Calculated properties

r2SCAN with HSE06 band edges predicts that a C_P center in defect zinc-blende P4Si3 has a charge-state transition level (0/-1) referenced to the VBM of 0.61 eV and a charge-state transition level (0/-1) under the CBM of 0.41 eV.